Relaxed structures from a DFT study of Zn on Ga's site at the threading edge (a-type) dislocation in GaN (P63mc)

They can include metastable forms and reference structures, such as a clean host or a free molecule. Learned potentials proposed many of the starting structures, and made any amorphous part.

The defect in the dipole's cell (Ga339N340Zn, charge -1), relaxed in r2SCAN:
680
Lattice="27.1054 0 -0.0001 1.511 27.6512 -0.0001 0 0 10.3674" pbc="T T T"
Ga 16.19 1.611 0
Ga 19.521 1.552 0
Ga 22.859 1.601 0
Ga 12.821 1.766 0.001
Ga 26.246 1.751 0.001
Ga 2.554 1.931 0.002
Ga 9.428 1.943 0.001
Ga 17.882 4.292 0
Ga 21.162 4.28 0
Ga 4.121 4.733 0.003
Ga 7.867 4.75 0.004
Ga 19.522 7.015 0
Ga 22.72 7.037 0
Ga 16.334 7.076 0
Ga 1.945 7.352 -0.001
Ga 10.042 7.401 -0.001
Ga 17.974 9.81 0.002
Ga 21.074 9.776 0.002
Ga 14.911 9.946 0.002
Ga 24.165 9.853 0.003
Ga 27.193 10.047 0.003
Ga 11.896 10.132 0.003
Ga 3.011 10.376 -0.001
Ga 8.969 10.416 -0.001
Ga 19.52 12.549 0.001
Ga 22.578 12.571 0.002
Ga 16.497 12.696 0
Ga 25.586 12.77 0.002
Ga 13.503 12.899 0.002
Ga 1.442 13.059 0.002
Ga 10.528 13.126 0.003
Ga 4.45 13.267 0.003
Ga 7.514 13.287 0.003
Ga 21.037 15.266 -0.001
Ga 24.014 15.473 -0.001
Ga 15.083 15.667 -0.001
Ga 26.976 15.77 0.002
Ga 12.083 15.865 0.003
Ga 2.892 15.975 0.005
Ga 9.048 16.016 0.005
Ga 5.968 16.057 0.005
Ga 22.407 18.119 0
Ga 16.742 18.417 0
Ga 25.319 18.479 0.004
Ga 13.707 18.606 0.003
Ga 1.265 18.684 0.006
Ga 10.627 18.747 0.005
Ga 4.374 18.796 0.005
Ga 7.507 18.816 0.005
Ga 18.871 21.101 0.017
Ga 23.191 21.125 0.006
Ga 15.59 21.28 0.001
Ga 26.489 21.329 0.002
Ga 12.346 21.445 0
Ga 2.649 21.487 0.001
Ga 9.12 21.54 0.002
Ga 5.89 21.556 0.002
Ga 21.028 23.694 0.004
Ga 17.538 23.887 0.011
Ga 24.535 23.908 0.006
Ga 14.153 24.071 0
Ga 27.941 24.096 0.001
Ga 4.194 24.24 0.001
Ga 10.813 24.223 0
Ga 7.507 24.282 0.001
Ga 19.346 26.49 -0.001
Ga 22.717 26.492 -0.001
Ga 15.946 26.657 0.002
Ga 26.135 26.661 0.002
Ga 2.439 26.838 0.002
Ga 12.558 26.834 0.002
Ga 5.833 26.99 0.001
Ga 9.177 26.988 0
N 17.976 9.815 1.947
N 21.078 9.779 1.946
N 24.171 9.858 1.947
N 14.904 9.952 1.949
N 11.876 10.145 1.949
N 27.211 10.054 1.946
N 3.035 10.376 1.928
N 8.942 10.418 1.929
N 5.988 10.65 1.905
N 19.526 12.559 1.936
N 22.575 12.58 1.936
N 16.499 12.698 1.941
N 25.582 12.777 1.941
N 13.507 12.915 1.947
N 1.437 13.067 1.94
N 10.531 13.136 1.942
N 4.438 13.293 1.934
N 7.526 13.314 1.935
N 21.042 15.291 1.917
N 18.037 15.413 1.928
N 24.023 15.477 1.93
N 15.079 15.683 1.943
N 26.976 15.783 1.942
N 12.085 15.88 1.945
N 2.887 15.99 1.943
N 9.056 16.032 1.944
N 5.969 16.069 1.944
N 19.568 18.063 1.88
N 22.482 18.153 1.905
N 16.688 18.441 1.936
N 25.367 18.497 1.938
N 13.681 18.62 1.945
N 1.286 18.695 1.945
N 4.383 18.801 1.949
N 7.509 18.821 1.95
N 10.621 18.757 1.949
N 18.512 21.221 1.887
N 23.474 21.176 1.924
N 15.476 21.299 1.949
N 19.522 1.536 1.965
N 16.191 1.592 1.966
N 22.859 1.577 1.966
N 12.815 1.75 1.966
N 26.251 1.727 1.966
N 2.56 1.909 1.969
N 9.421 1.925 1.97
N 5.994 2.086 1.976
N 17.881 4.28 1.962
N 21.165 4.266 1.961
N 24.474 4.336 1.963
N 14.585 4.373 1.963
N 0.731 4.495 1.966
N 11.24 4.536 1.967
N 4.168 4.706 1.975
N 7.817 4.726 1.976
N 19.524 7.01 1.956
N 22.734 7.031 1.956
N 16.322 7.074 1.957
N 25.956 7.144 1.957
N 13.119 7.212 1.959
N 2.093 7.36 1.956
N 9.891 7.413 1.957
N 5.211 7.795 1.955
N 6.78 7.806 1.956
N 26.579 21.339 1.95
N 12.31 21.447 1.953
N 2.678 21.482 1.954
N 9.112 21.537 1.955
N 5.898 21.55 1.955
N 21.035 23.656 1.978
N 17.507 23.908 1.971
N 24.556 23.902 1.969
N 14.136 24.063 1.961
N 27.954 24.08 1.962
N 4.197 24.222 1.962
N 10.808 24.21 1.962
N 7.507 24.267 1.962
N 19.35 26.471 1.97
N 22.716 26.467 1.97
N 15.936 26.646 1.966
N 26.141 26.638 1.966
N 2.442 26.813 1.965
N 12.553 26.815 1.965
N 5.831 26.966 1.968
N 9.179 26.967 1.968
Zn 19.821 19.944 2.513
Ga 22.032 20.015 2.46
Ga 17.851 0.674 2.592
Ga 21.193 0.672 2.592
Ga 14.471 0.828 2.594
Ga 24.584 0.821 2.594
Ga 0.886 0.997 2.595
Ga 11.086 1.001 2.595
Ga 4.307 1.168 2.593
Ga 7.681 1.17 2.593
Ga 16.217 3.438 2.593
Ga 19.521 3.381 2.593
Ga 22.831 3.422 2.593
Ga 12.881 3.588 2.594
Ga 26.185 3.563 2.594
Ga 2.482 3.749 2.599
Ga 9.499 3.767 2.599
Ga 5.995 3.964 2.6
Ga 17.908 6.123 2.594
Ga 21.135 6.108 2.594
Ga 14.686 6.217 2.594
Ga 24.374 6.177 2.594
Ga 0.528 6.331 2.594
Ga 11.448 6.377 2.594
Ga 3.817 6.53 2.595
Ga 8.175 6.552 2.597
Ga 16.402 8.917 2.597
Ga 19.52 8.85 2.595
Ga 22.65 8.87 2.596
Ga 25.757 8.982 2.598
Ga 13.323 9.057 2.598
Ga 1.699 9.187 2.6
Ga 10.291 9.246 2.6
Ga 4.61 9.553 2.594
Ga 7.378 9.57 2.594
Ga 21.057 11.612 2.593
Ga 17.98 11.651 2.594
Ga 24.131 11.693 2.595
Ga 14.944 11.798 2.595
Ga 27.15 11.899 2.595
Ga 11.946 11.998 2.595
Ga 3.006 12.198 2.596
Ga 8.973 12.241 2.596
Ga 5.987 12.407 2.596
Ga 19.514 14.385 2.585
Ga 22.573 14.404 2.588
Ga 16.496 14.536 2.59
Ga 25.577 14.613 2.591
Ga 13.525 14.767 2.593
Ga 1.435 14.9 2.595
Ga 10.53 14.97 2.595
Ga 4.445 15.099 2.598
Ga 7.506 15.12 2.598
Ga 21.032 17.112 2.562
Ga 18.066 17.247 2.574
Ga 23.995 17.307 2.581
Ga 15.136 17.535 2.589
Ga 26.931 17.621 2.593
Ga 12.117 17.719 2.593
Ga 2.858 17.814 2.596
Ga 5.951 17.891 2.596
Ga 9.053 17.856 2.596
Ga 16.998 20.27 2.577
Ga 25.063 20.31 2.584
Ga 13.86 20.453 2.586
Ga 28.216 20.518 2.588
Ga 4.304 20.629 2.591
Ga 10.692 20.588 2.59
Ga 7.503 20.65 2.592
Ga 19.167 22.888 2.584
Ga 22.891 22.914 2.587
Ga 15.775 23.115 2.579
Ga 26.307 23.151 2.584
Ga 2.557 23.31 2.589
Ga 12.439 23.277 2.587
Ga 5.863 23.383 2.591
Ga 9.146 23.371 2.59
Ga 21.03 25.543 2.587
Ga 17.599 25.724 2.592
Ga 24.468 25.727 2.591
Ga 14.209 25.893 2.591
Ga 27.881 25.908 2.592
Ga 10.839 26.05 2.591
Ga 4.165 26.06 2.592
Ga 7.506 26.109 2.592
N 17.912 6.127 4.548
N 21.129 6.114 4.547
N 14.709 6.217 4.547
N 24.349 6.181 4.547
N 0.448 6.322 4.544
N 11.533 6.364 4.545
N 3.561 6.489 4.525
N 8.437 6.509 4.526
N 19.516 8.842 4.54
N 16.403 8.905 4.54
N 22.644 8.862 4.54
N 13.34 9.041 4.54
N 25.742 8.968 4.538
N 1.662 9.166 4.535
N 10.332 9.222 4.537
N 4.539 9.537 4.506
N 7.453 9.554 4.507
N 17.968 11.63 4.533
N 21.057 11.593 4.532
N 24.141 11.672 4.533
N 14.937 11.781 4.537
N 27.158 11.88 4.536
N 11.942 11.977 4.539
N 3.004 12.191 4.527
N 8.978 12.234 4.528
N 5.989 12.37 4.516
N 19.5 14.347 4.517
N 22.591 14.367 4.519
N 16.492 14.524 4.53
N 25.591 14.596 4.53
N 13.516 14.745 4.538
N 1.445 14.888 4.534
N 10.522 14.957 4.537
N 4.453 15.082 4.532
N 7.5 15.103 4.533
N 21.046 17.011 4.482
N 18.087 17.243 4.508
N 23.995 17.287 4.511
N 15.149 17.516 4.534
N 26.923 17.609 4.536
N 12.12 17.707 4.541
N 2.857 17.805 4.539
N 9.049 17.847 4.541
N 5.949 17.884 4.54
N 17.135 20.252 4.541
N 24.939 20.304 4.543
N 13.904 20.45 4.548
N 28.179 20.52 4.547
N 4.293 20.633 4.548
N 10.703 20.589 4.548
N 7.502 20.654 4.548
N 17.846 0.701 4.56
N 21.196 0.701 4.559
N 14.471 0.853 4.558
N 24.585 0.852 4.557
N 0.886 1.028 4.559
N 11.085 1.027 4.56
N 4.312 1.203 4.564
N 7.675 1.202 4.564
N 19.52 3.398 4.554
N 22.829 3.443 4.554
N 16.217 3.455 4.555
N 12.888 3.603 4.556
N 26.178 3.584 4.555
N 2.47 3.764 4.563
N 9.512 3.778 4.564
N 5.995 4.025 4.576
N 20.269 19.859 4.61
N 21.821 19.873 4.552
N 19.212 22.947 4.56
N 22.86 22.96 4.561
N 15.785 23.13 4.552
N 26.296 23.17 4.554
N 2.554 23.329 4.553
N 12.441 23.292 4.553
N 5.862 23.399 4.553
N 9.145 23.385 4.553
N 21.033 25.584 4.565
N 17.604 25.745 4.561
N 24.467 25.757 4.559
N 14.209 25.919 4.557
N 27.882 25.939 4.557
N 4.169 26.089 4.558
N 7.505 26.132 4.557
N 10.834 26.076 4.558
Ga 4.884 7.713 5.09
Ga 7.11 7.729 5.091
Ga 16.19 1.611 5.184
Ga 19.521 1.553 5.183
Ga 22.859 1.601 5.184
Ga 12.821 1.767 5.185
Ga 26.246 1.751 5.185
Ga 2.554 1.932 5.185
Ga 9.428 1.943 5.185
Ga 5.995 2.118 5.183
Ga 17.882 4.293 5.183
Ga 21.162 4.28 5.183
Ga 14.593 4.385 5.182
Ga 24.465 4.353 5.182
Ga 0.71 4.507 5.181
Ga 11.263 4.544 5.18
Ga 4.121 4.733 5.187
Ga 7.867 4.75 5.188
Ga 19.522 7.015 5.184
Ga 22.72 7.037 5.183
Ga 16.334 7.076 5.183
Ga 25.91 7.146 5.182
Ga 13.167 7.21 5.182
Ga 1.945 7.352 5.183
Ga 10.042 7.401 5.183
Ga 17.974 9.81 5.186
Ga 21.074 9.776 5.186
Ga 14.911 9.946 5.186
Ga 24.165 9.853 5.187
Ga 27.193 10.047 5.187
Ga 11.896 10.132 5.187
Ga 3.011 10.376 5.183
Ga 8.969 10.416 5.183
Ga 5.989 10.575 5.172
Ga 19.52 12.549 5.183
Ga 22.579 12.569 5.185
Ga 16.498 12.697 5.184
Ga 25.586 12.769 5.185
Ga 13.503 12.899 5.185
Ga 1.442 13.059 5.185
Ga 10.528 13.126 5.187
Ga 4.451 13.267 5.186
Ga 7.514 13.287 5.187
Ga 21.039 15.265 5.175
Ga 18.056 15.429 5.176
Ga 24.016 15.473 5.18
Ga 15.083 15.668 5.182
Ga 26.977 15.77 5.185
Ga 12.083 15.865 5.187
Ga 2.893 15.975 5.189
Ga 9.048 16.016 5.189
Ga 5.968 16.057 5.189
Ga 19.659 18.103 5.166
Ga 22.415 18.122 5.167
Ga 16.745 18.421 5.177
Ga 25.322 18.48 5.186
Ga 13.708 18.606 5.186
Ga 1.266 18.684 5.189
Ga 10.627 18.747 5.189
Ga 4.375 18.796 5.189
Ga 7.507 18.816 5.189
Ga 18.882 21.104 5.169
Ga 23.198 21.125 5.177
Ga 15.588 21.283 5.177
Ga 26.492 21.33 5.181
Ga 12.345 21.445 5.184
Ga 2.65 21.487 5.185
Ga 9.12 21.54 5.186
Ga 5.891 21.556 5.186
Ga 21.03 23.694 5.182
Ga 17.536 23.891 5.182
Ga 24.536 23.909 5.185
Ga 14.153 24.072 5.182
Ga 27.941 24.097 5.184
Ga 4.194 24.24 5.184
Ga 10.813 24.224 5.184
Ga 7.507 24.282 5.185
Ga 19.347 26.491 5.182
Ga 22.717 26.492 5.182
Ga 15.945 26.659 5.186
Ga 26.135 26.662 5.186
Ga 2.439 26.838 5.185
Ga 12.558 26.834 5.185
Ga 5.834 26.99 5.184
Ga 9.177 26.988 5.184
N 19.521 1.533 7.149
N 22.858 1.576 7.15
N 26.251 1.726 7.15
N 17.881 4.279 7.145
N 21.165 4.265 7.145
N 24.473 4.335 7.146
N 14.585 4.372 7.147
N 0.731 4.494 7.15
N 19.524 7.009 7.139
N 22.734 7.031 7.14
N 16.322 7.074 7.14
N 25.956 7.144 7.141
N 13.119 7.212 7.142
N 2.093 7.36 7.139
N 9.891 7.413 7.141
N 5.211 7.795 7.139
N 6.78 7.806 7.14
N 17.976 9.815 7.131
N 21.078 9.779 7.13
N 24.171 9.858 7.13
N 14.905 9.954 7.133
N 11.877 10.145 7.132
N 27.211 10.054 7.13
N 3.035 10.376 7.112
N 8.942 10.418 7.112
N 5.988 10.65 7.089
N 19.526 12.559 7.119
N 22.574 12.581 7.12
N 16.502 12.703 7.125
N 25.582 12.775 7.124
N 13.508 12.916 7.13
N 1.436 13.067 7.124
N 10.532 13.136 7.126
N 4.438 13.293 7.118
N 7.526 13.314 7.118
N 21.037 15.29 7.096
N 18.045 15.424 7.109
N 24.023 15.472 7.112
N 15.082 15.684 7.126
N 26.975 15.783 7.126
N 12.086 15.88 7.129
N 2.886 15.99 7.127
N 9.057 16.032 7.128
N 5.969 16.069 7.128
N 19.57 18.099 7.086
N 22.488 18.123 7.083
N 16.691 18.439 7.115
N 25.365 18.498 7.122
N 13.684 18.621 7.128
N 1.285 18.695 7.129
N 4.383 18.801 7.132
N 7.51 18.821 7.133
N 10.622 18.757 7.132
N 18.583 21.158 7.105
N 23.472 21.179 7.11
N 15.491 21.3 7.129
N 26.58 21.341 7.132
N 12.316 21.447 7.137
N 2.678 21.483 7.137
N 9.114 21.537 7.139
N 5.898 21.55 7.139
N 17.512 23.887 7.148
N 14.138 24.061 7.144
N 27.955 24.08 7.145
N 4.198 24.222 7.146
N 10.809 24.21 7.145
N 7.507 24.267 7.146
N 26.141 26.637 7.15
N 2.442 26.813 7.149
N 12.554 26.814 7.149
N 16.192 1.589 7.15
N 12.817 1.747 7.15
N 2.56 1.909 7.153
N 9.421 1.924 7.153
N 5.995 2.086 7.16
N 11.241 4.535 7.151
N 4.168 4.706 7.159
N 7.817 4.725 7.16
N 21.034 23.641 7.159
N 24.559 23.901 7.15
N 19.351 26.463 7.154
N 22.715 26.463 7.153
N 15.94 26.638 7.15
N 5.831 26.966 7.152
N 9.18 26.966 7.152
Ga 19.914 19.931 7.655
Ga 22.138 19.952 7.659
Ga 17.851 0.67 7.776
Ga 21.192 0.669 7.776
Ga 14.473 0.824 7.778
Ga 24.584 0.821 7.778
Ga 0.886 0.997 7.779
Ga 11.086 1 7.779
Ga 4.307 1.168 7.777
Ga 7.681 1.17 7.777
Ga 16.217 3.436 7.777
Ga 19.52 3.379 7.777
Ga 22.83 3.421 7.777
Ga 12.882 3.587 7.778
Ga 26.185 3.563 7.778
Ga 2.482 3.749 7.783
Ga 9.499 3.767 7.782
Ga 5.995 3.964 7.783
Ga 17.908 6.123 7.778
Ga 21.135 6.107 7.778
Ga 14.686 6.216 7.778
Ga 24.373 6.176 7.778
Ga 0.528 6.331 7.777
Ga 11.449 6.377 7.777
Ga 3.818 6.53 7.779
Ga 8.175 6.552 7.78
Ga 19.52 8.85 7.779
Ga 16.402 8.917 7.781
Ga 22.649 8.87 7.78
Ga 25.756 8.982 7.782
Ga 13.324 9.057 7.782
Ga 1.699 9.187 7.784
Ga 10.291 9.246 7.784
Ga 4.61 9.553 7.778
Ga 7.378 9.57 7.777
Ga 21.057 11.611 7.777
Ga 17.98 11.651 7.778
Ga 24.13 11.693 7.779
Ga 14.946 11.8 7.779
Ga 27.15 11.898 7.779
Ga 11.947 11.999 7.779
Ga 3.006 12.198 7.779
Ga 8.973 12.241 7.78
Ga 5.987 12.407 7.78
Ga 19.513 14.382 7.771
Ga 22.572 14.402 7.772
Ga 16.501 14.54 7.773
Ga 25.579 14.61 7.775
Ga 13.527 14.767 7.776
Ga 1.435 14.9 7.778
Ga 10.531 14.97 7.779
Ga 4.445 15.099 7.781
Ga 7.507 15.12 7.781
Ga 21.036 17.093 7.752
Ga 18.059 17.247 7.764
Ga 24.008 17.293 7.769
Ga 15.136 17.534 7.773
Ga 26.932 17.621 7.777
Ga 12.119 17.72 7.777
Ga 2.858 17.814 7.78
Ga 5.951 17.891 7.78
Ga 9.054 17.857 7.779
Ga 16.989 20.261 7.766
Ga 25.076 20.313 7.771
Ga 13.865 20.453 7.77
Ga 28.217 20.519 7.773
Ga 4.305 20.629 7.775
Ga 10.695 20.588 7.774
Ga 7.504 20.65 7.776
Ga 19.159 22.903 7.775
Ga 22.903 22.924 7.774
Ga 15.77 23.114 7.768
Ga 26.311 23.153 7.769
Ga 2.558 23.31 7.773
Ga 12.439 23.277 7.772
Ga 5.864 23.383 7.775
Ga 9.146 23.37 7.774
Ga 21.031 25.538 7.771
Ga 17.601 25.713 7.775
Ga 24.47 25.727 7.775
Ga 14.209 25.892 7.775
Ga 27.882 25.908 7.776
Ga 10.839 26.049 7.775
Ga 4.166 26.06 7.776
Ga 7.506 26.109 7.775
N 17.846 0.7 9.743
N 21.197 0.7 9.743
N 14.471 0.851 9.741
N 24.585 0.851 9.741
N 0.886 1.028 9.743
N 11.085 1.026 9.743
N 4.312 1.202 9.748
N 7.675 1.202 9.748
N 19.52 3.398 9.738
N 22.829 3.443 9.738
N 16.217 3.455 9.738
N 12.888 3.602 9.739
N 26.177 3.583 9.739
N 2.47 3.764 9.747
N 9.512 3.778 9.747
N 17.912 6.127 9.731
N 21.129 6.114 9.731
N 14.709 6.216 9.731
N 24.349 6.181 9.73
N 0.448 6.322 9.727
N 11.533 6.363 9.728
N 3.561 6.489 9.708
N 8.437 6.509 9.709
N 19.516 8.842 9.724
N 16.403 8.905 9.724
N 22.644 8.862 9.723
N 13.34 9.041 9.724
N 25.742 8.968 9.722
N 1.662 9.166 9.719
N 10.332 9.222 9.72
N 4.538 9.537 9.69
N 7.453 9.554 9.691
N 17.968 11.63 9.717
N 21.057 11.594 9.716
N 24.141 11.673 9.717
N 14.937 11.78 9.72
N 27.158 11.881 9.719
N 11.941 11.976 9.723
N 3.003 12.191 9.711
N 8.978 12.234 9.712
N 5.989 12.37 9.7
N 19.5 14.348 9.702
N 22.589 14.369 9.703
N 16.492 14.523 9.711
N 25.589 14.597 9.713
N 13.516 14.744 9.721
N 1.444 14.888 9.717
N 10.522 14.957 9.72
N 4.453 15.082 9.716
N 7.5 15.103 9.716
N 21.042 17.012 9.663
N 18.08 17.239 9.688
N 23.989 17.289 9.697
N 15.146 17.514 9.718
N 26.921 17.609 9.719
N 12.119 17.707 9.724
N 2.856 17.805 9.723
N 9.048 17.847 9.725
N 5.948 17.884 9.724
N 20.244 19.852 9.696
N 21.814 19.866 9.7
N 17.131 20.242 9.717
N 24.934 20.302 9.725
N 13.905 20.45 9.73
N 28.176 20.52 9.731
N 4.293 20.633 9.731
N 10.703 20.589 9.731
N 7.502 20.654 9.731
N 19.216 22.943 9.74
N 22.858 22.959 9.744
N 15.787 23.127 9.739
N 26.295 23.169 9.739
N 2.554 23.329 9.737
N 12.441 23.292 9.737
N 5.862 23.399 9.737
N 9.145 23.385 9.737
N 21.033 25.583 9.747
N 17.605 25.74 9.742
N 24.467 25.755 9.743
N 14.209 25.917 9.741
N 27.881 25.938 9.741
N 4.169 26.089 9.742
N 7.505 26.132 9.741
N 10.834 26.076 9.742
N 5.995 4.025 9.76
Ga 4.884 7.713 10.274
Ga 7.11 7.729 10.275
Ga 5.995 2.118 10.366
Ga 14.593 4.385 10.366
Ga 24.465 4.353 10.366
Ga 0.71 4.507 10.364
Ga 11.263 4.543 10.364
Ga 25.91 7.146 10.366
Ga 13.167 7.21 10.365
Ga 5.989 10.575 10.355
Ga 18.054 15.427 10.365
Ga 19.65 18.095 10.365
